{"compound": "(101)-oriented tetragonal V3Mo2Rh surface", "space_group": "P4/mmm", "system": "slab thickness = 5.7 Å", "method": "BEEF-vdW", "work function [eV]": 4.0}
{"compound": "orthorhombic ordered Mg0.5Hg0.5Se0.5Te0.5", "space_group": "Pmm2", "system": "point defect P_Te, x_P = 25%", "method": "mBJ", "theoretical max. energy gap near EF [eV]": 1.050, "theoretical E_LUMO − E_HOMO [eV]": 0.000}
{"compound": "B1 cadmium oxide", "system": "point defect Lu_Cd, x_Lu = 25%", "method": "AM05", "average DOS within approximately ±0.4 eV of the Fermi level [states/eV per atom]": 0.104}
{"compound": "monoclinic La2Ru2Ga2C", "space_group": "C2/m", "method": "hybrid DFT (HSE06)", "theoretical electronic band gap [eV]": 0.0}
{"compound": "(001)-oriented scheelite-type calcium molybdate surface", "space_group": "I4_1/a", "system": "slab thickness = 11.3 Å", "method": "r2SCAN+rVV10", "E_vac − E_CBM [eV]": 4.0}
{"compound": "(001)-oriented orthorhombic Ta6Mo5Co surface", "space_group": "Immm", "system": "slab thickness = 13.5 Å", "method": "r2SCAN+rVV10", "average DOS within approximately ±0.2 eV of the Fermi level [states/eV per atom]": 0.771}
{"compound": "hexagonal Zr4GaPN2", "space_group": "P-6m2", "method": "hybrid DFT (HSE06)", "average DOS within approximately ±0.4 eV of the Fermi level [states/eV per atom]": 0.247}
{"compound": "(111)-oriented L12 VRh3 surface", "system": "slab thickness = 8.7 Å", "method": "r2SCAN+D3(BJ)", "average DOS within approximately ±0.2 eV of the Fermi level [states/eV per atom]": 1.035}
{"compound": "orthorhombic BaZn2Al5", "space_group": "Immm", "method": "DFT (PBEsol)", "theoretical electronic band gap [eV]": 0.0}
{"compound": "YInI6", "system": "neutral I vacancy in a sheet, 32-atom cell", "method": "hybrid DFT (HSE06)", "E_vac − E_CBM [eV]": 4.6}
{"compound": "(110)-oriented tetragonal HfNb2CN2 surface", "space_group": "I4mm", "system": "slab thickness = 8.9 Å", "method": "r2SCAN+SOC", "remark": "doubtful: it includes the strain energy of another functional's geometry", "surface energy σ [J/m²]": 1.6}
{"compound": "HfNbMn2", "space_group": "P4/mmm", "method": "PBEsol+SOC", "theoretical electronic band gap [eV]": 0.0}